Simulation summary

formula, space group, case, functional, work function Φ [eV]
Cu3Sn2Bi(10-10) slab, P6_3/mmc, 7.3 Å film, GGA-PBEsol, 4.3
Zr2Ge, -, "(100) film, about 8 Å thick, with Si for the outermost Ge", r²SCAN, 3.5